Computed values

| Crystal | Symmetry | Case | observed | Functional | Remark | Result |
|---|---|---|---|---|---|---|
| LiNO2 | Imm2 | - | LiNO2 (phase not stated): formation enthalpy = -0.9649 eV/atom (298 K) | RPA@r2SCAN | - | heat of formation -0.93 eV per atom |
| AsIn3NSb | P3m1 | +0.5% uniaxial deformation along [1-100] | - | optB86b-vdW | - | density of states within about 0.2 eV of the Fermi energy 0.177 states/eV per atom |
| AlBaFSi | P4/nmm | - | - | PBEsol | without LO-TO splitting | ω_max(Γ) 383 1/cm |
| GaI5Rb4 | I4 | - | - | RS-DDH+SOC | - | calculated E_g (direct) 5.135 eV |
| B2CdO6Pb | R-3 | - | - | HSE06 | - | calculated E_g (direct) 3.402 eV |
| Ge2SnV3 | P3m1 | - | - | PBEsol+DMFT | - | max. long-lived d moment (PM state) 3.384 Bohr magnetons; max. d-shell μ_inst 3.565 Bohr magnetons |
| ordered Cd0.2Hg0.4Zn0.4Se | I-4m2 | under biaxial strain of +2% in the (001) plane | - | PET-OMat-S (machine-learned potential) | without LO-TO splitting | ω_max(Γ) 194 1/cm |
| CNTi2Zr2 | Cmmm | - | - | r2SCAN | - | average distance between Ti and its 3 nearest neighbours 2.127 Å |
| IrZn2Ge | P63/mmc | - | - | SevenNet-l3i5 (machine-learned potential) | - | V/N 15.7 Å³/atom |
| ordered Cd0.25Hg0.5Zn0.25S0.75Se0.25 | Pm | - | - | Stillinger-Weber (force field) | - | bulk elastic modulus 67 GPa |
| Ge2LuRu4Si2Y | Amm2 | - | - | HISS+SOC | - | calculated E_g 0.00 eV |
| Mo3TaTi2 | P4mm | - | - | TM | - | heat of formation -0.09 eV per atom |
| N5TaTi2W2 | P3m1 | - | - | PBEsol | - | elastic stiffness constant C33 745.6 GPa; elastic stiffness constant C44 168.9 GPa; Poisson's ratio (Hill) 0.249; longitudinal acoustic velocity (polycrystalline average) 7.153 km/s; polycrystalline transverse sound velocity 4.135 km/s; Debye temperature derived from elastic moduli 635.0 K |
| CdF6InMo | P312 | - | - | r2SCAN | - | heat of formation -2.33 eV per atom |
| ordered Zn0.5Hg0.5PbS2 | P-42m | - | - | PBEsol | without LO-TO splitting | ω_max(Γ) 282 1/cm |
| LaRh2Si2P | I4/mmm | - | - | MACE-MPA-0 (machine-learned potential) | - | V/N 19.4 Å³/atom |